Calculated properties

When a Sr-on-Ag substitution in chalcopyrite silver indium diselenide is calculated with r2SCAN+rVV10 with HSE06 band edges (remark: further charges may be stable), the (+/0) donor level above the valence band is 0.92 eV and the (+/0) donor level below the conduction band is 0.01 eV.
We ran r2SCAN on the W–Zn antisite pair in monoclinic zinc tungstate (charge: 0) and found that its formation energy of a pair of neighbouring anti-site defects is 3.69 eV.